formula & space group & system & theory & result \\
\hline
TaNb3W2C3 & P3m1 & - & HSE12 & N(E) within ~0.4 eV of E$_F$ 0.281 states/eV per atom \\
triclinic Y$_5$Sc$_4$In$_4$ & P-1, No. 2 & Hf at the Sc position (Hf$_{Sc}$), 1-in-8 replacement & hybrid DFT (HSE06) & N(E) within ~0.4 eV of E$_F$ 0.663 states/eV per atom \\
rhombohedral In$_3$Te$_4$ & R-3m, No. 166 & Nb at the In position (Nb$_{In}$) (site 1 of 2), 1-in-12 replacement & SOGGA & N(E) within ~0.4 eV of E$_F$ 0.445 states/eV per atom \\
orthorhombic MgPtSi & Pnma, No. 62 & Sb at the Si position (Sb$_{Si}$), 1-in-16 replacement & vdW-DF-cx & N(E) within ~0.4 eV of E$_F$ 0.302 states/eV per atom \\
SrCa2Cu2 & P4/mbm & - & PBEsol+SOC & N(E) within ~0.4 eV of E$_F$ 0.711 states/eV per atom \\
tetragonal ScFe$_4$P$_2$ & P4$_2$/mnm, No. 136 & Ru at the Fe position (Ru$_{Fe}$), 1-in-16 replacement & HSEsol & N(E) within ~0.4 eV of E$_F$ 0.289 states/eV per atom; spin polarization around the Fermi energy -37.01 %; cell spin magnetic moment 41.24 Bohr magnetons; largest on-site spin moment 3.039 Bohr magnetons \\
A15 Cr$_3$Ge & - & Ga at the Cr position (Ga$_{Cr}$), 1-in-24 replacement & SCAN & N(E) within ~0.4 eV of E$_F$ 0.743 states/eV per atom \\
tetragonal Ni$_2$AlO$_4$ & I4$_1$/amd, No. 141 & Zn at the Al position (Zn$_{Al}$), 1-in-4 replacement & DFT-PBEsol & N(E) within ~0.4 eV of E$_F$ 0.487 states/eV per atom; spin polarization around the Fermi energy 89.55 %; cell spin magnetic moment 11 Bohr magnetons; largest on-site spin moment 1.082 Bohr magnetons \\
tetragonal Ba$_4$AgZn & P4/mmm, No. 123 & - & hybrid DFT (HSE06) & N(E) within ~0.4 eV of E$_F$ 0.918 states/eV per atom; isotropic shear modulus μ (Hill approximation) 9.35 GPa; polycrystalline Young's modulus (Hill) 22.99 GPa; elastic tensor component C$_{11}$ 31.41 GPa; elastic tensor component C$_{12}$ 6.55 GPa; elastic tensor component C$_{13}$ 6.46 GPa \\
Sr4PtAg & P4/mmm & Hg substituting for Ag, 1 in 4 & hybrid DFT (HSE06) & N(E) within ~0.4 eV of E$_F$ 0.574 states/eV per atom \\
orthorhombic Ti$_6$AuGa$_5$ & Immm, No. 71 & - & DFT (r2SCAN) & N(E) within ~0.4 eV of E$_F$ 0.788 states/eV per atom \\
YZr2Zn9 & C2/m & Nb substituting for Zr, 1 in 6 & DFT-PBEsol & N(E) within ~0.4 eV of E$_F$ 0.652 states/eV per atom \\
cubic perovskite BaMoO$_3$ & - & K at the Ba position (K$_{Ba}$), doped with 25% potassium & DFT (r2SCAN) & N(E) within ~0.4 eV of E$_F$ 0.366 states/eV per atom \\
HfZr2SeSTe4 & Cm & - & optPBE-vdW & N(E) within ~0.4 eV of E$_F$ 0.278 states/eV per atom; E$_{mix}$ (ref. HfZr$_2$Se$_2$Te$_4$ and HfZr$_2$S$_2$Te$_4$, both Cm) 0.987 meV/atom \\
rhombohedral YZr$_3$Al$_8$ & R3m, No. 160 & neutral vacant Al site (Vac$_{Al}$) (site 4 of 4), simulation box of 36 atoms & SG4 & N(E) within ~0.4 eV of E$_F$ 0.530 states/eV per atom \\
hexagonal Zr$_3$Rh$_2$AuAl$_3$ & P-62m, No. 189 & neutral Au antisite on the Zr site (Au$_{Zr}$), simulation box of 27 atoms & DFT (r2SCAN) & N(E) within ~0.4 eV of E$_F$ 0.445 states/eV per atom \\